Computed values

When the (110) surface of Sc2RuSn (P4/mmm) (4.5 Å film) is calculated with vdW-DF-cx, the work function is 3.8 eV.
We ran rev-vdW-DF2 on a (001) film of Co3PtNi2 (about 10 Å thick) and found that its work function is 5.0 eV.
When the cubic VW (111) surface (Fd-3m) (14.1 Å thick film) is calculated with PBEsol, the work function is 3.9 eV.
We ran MS0 on the (001) surface of Ta2Pd (Fmmm) (12.8 Å film) and found that its work function is 4.9 eV.
When a thin film exposing the (110) face of Mg4In3Ga2 (approximately 8 Å thick, indexed in the unit cell of the ordered structure) is calculated with r2SCAN, the work function is 4.0 eV.
When the (11-20) facet of millerite (nickel(II) sulfide) (14.1 Å thick film) is calculated with PBEsol, the work function is 5.3 eV.
When the tetragonal B3N2As (100) surface (I-4m2) (5.7 Å thick film) is calculated with r2SCAN (remark: doubtful), the work function is 3.9 eV.
We ran SOGGA on the tetragonal Ti2TaNi (110) surface (P4/mmm) (6.3 Å thick film) and found that its work function is 4.3 eV.